First-principles data

Within HSE06, CuLa2Si (space group Pmmm) is found to have a volume of 25.2 Å³/atom.
GeSi2C3 (space group Cm) ((001) plane strained biaxially by +1%) was studied in PET-OMat-S (machine-learned potential), where its energy relative to the unstrained cell equals 3.112 meV/atom and its mean in-plane stress, positive in tension equals 4.166 GPa.
Ge2Si (space group I-4m2) was studied in HSE06, where its calculated smallest direct gap equals 1.061 eV.
Sr3Na3AsSb2 (space group P-62m) (fixed Na3Ba3AsSb2 cell) was studied in MS1, where its calculated smallest direct gap equals 1.222 eV.